DFT results

scission of surface-bound CH2C into surface-bound CH2 and a carbon adatom on Ir(100) was studied in rev-vdW-DF2 (remark: this method missed its lab check), where its forward barrier E_a,fwd, referenced to the adsorbed reactant equals 1.39 eV. Within rev-vdW-DF2, HCHO(ads) → CH2(ads) + O(ads) on Ru(0001) at a CH2CHCH2 precoverage of 2.9 nm⁻² (1.02 nm² cell) (remark: this method missed its lab check on clean surfaces' barriers) is found to have a forward barrier E_a,fwd, referenced to the adsorbed reactant of 0.93 eV, an activation barrier for the back reaction starting from separately adsorbed products of 1.93 eV and a change in transition-state energy from the clean surface, with both energies relative to the gas of 0.00 eV. Within r²SCAN+rVV10//rev-vdW-DF2, the reaction (CH3)3CNH2* → (CH3)3CNH* + H* on Mo(110) precovered with 10.7 O per nm² (1.12 nm² cell) (remark: the same calculation in rev-vdW-DF2 missed its lab check on clean surfaces' barriers; the layer has a lower arrangement that the search missed; the barrier may be too high, as the path starts above the reactants' lowest state; the layer rearranges into a higher form than its reference, and a lower one may exist) is found to have a forward barrier E_a,fwd, referenced to the adsorbed reactant of 1.39 eV and a change in transition-state energy from the clean surface, with both energies relative to the gas of 0.65 eV. Within RPBE//rev-vdW-DF2, the reaction Rh(acac)(cod)* → Rh(cod)* + acac* on Rh(111) precovered with 11.4 Al per nm² (1.57 nm² cell, acac: acetylacetonate, cod: 1,5-cyclooctadiene) (remark: a bond is so stretched that an adsorbate may be little more than its pieces; the layer has a lower arrangement that the search missed; the search may have missed a lower arrangement of the layer; the top lies below the separated reactants or products) is found to have a forward barrier E_a,fwd, referenced to the adsorbed reactant of -0.01 eV.